According to HSE06 ΔSCF on r2SCAN+rVV10 geometries, a surface Ga atom (bonded to 3 N, and to O of the adsorbate; 0.1 Å below the adsorbate-free surface's top heavy atom) beside intact adsorbed hexafluoroacetylacetone (enol) on bare GaN (10-10) substrate (coverage 1.01 × 10¹⁴ cm⁻²) (remark: its lab check passed, but had no case like this; at best metastable, as a reacted form is lower) has a core-level Ga 2p3/2 binding-energy shift (relative to the substrate's own line) of 0.49 eV.
According to PBEsol ΔSCF on r2SCAN+rVV10 geometries, a Ga atom (in C4H10GaO3; bonded to 2 C, and to 2 O of the surface) of the adsorbed product of the step O-GaEt2* + O3 → O-GaEt(CH2CH2-OOOH)* (earlier: GaEt3 binds at O-H and loses Et as C2H6) on β-phase Ga2O3 (010) facet with a hydroxyl layer of 5.8 terminally bound and 5.8 bridge-bonded OH per nm² (coverage 0.73 × 10¹⁴ cm⁻²) (remark: not checked against measurements; the product may have lower forms) has a core-level Ga 2p3/2 binding-energy shift (relative to Ga bonded to 3 C in gaseous GaEt3) of -0.81 eV.
According to HSE06 ΔSCF on r2SCAN+rVV10 geometries, a surface Ga atom (bonded to 3 As, and to O of the adsorbate; 0.4 Å below the adsorbate-free surface's top heavy atom) beside intact adsorbed hexafluoroacetylacetone (enol) on bare GaAs (110) substrate (coverage 0.74 × 10¹⁴ cm⁻²) (remark: its lab check passed, but had no case like this) has a core-level Ga 2p3/2 binding-energy shift (relative to the substrate's own line) of 0.02 eV.